DFT results

Q: What does r²SCAN+rVV10 give for the band of the Si-Si stretch of SiH2 bonded to Si (one mode per cell) at the reacting site after the step Si2H6(g) → Si2H5* + H* (at the two atoms of one dimer (bare Si and bare Ge)) on clean Si(001)-(2×1) surface (2.4 nm² cell) (remark: not checked against measurements; this method's intensities are noisy on Si and Ge, and weak ones by twofold or more; the product may have lower forms)?
A: The IIR per cell (E ⊥ surface) is 1.4 km/mol.